Simulation summary

Q: What does DFT-LDA give for the neutral Cs vacancy in Cs$_2$ClI [R-3m, No. 166] (calculated in a cell of 28 atoms)?
A: The cell spin magnetic moment is 0.996 μB and the largest atomic spin magnetic moment is 0.144 μB.

Q: What does DFT (PBEsol) give for N substituting for O (next to 1 Si) in sillimanite (Al2SiO5) [Pnma] (1 in 20)?
A: The cell spin magnetic moment is 1 μB and the largest atomic spin magnetic moment is 0.516 μB.